* Cs2K2OsO4 [C2/m]: DFT-r2SCAN effective mass of electrons 3.70 mₑ
* C20H10Cl2N2O2 [P-1]: r²SCAN+rVV10 effective mass of electrons 3.80 mₑ
* Cd2TeO5 [C2/c]: DFT-r2SCAN effective mass of electrons 0.23 mₑ
* C9H7ClN2 [P-1]: r²SCAN+rVV10 effective mass of electrons 4.70 mₑ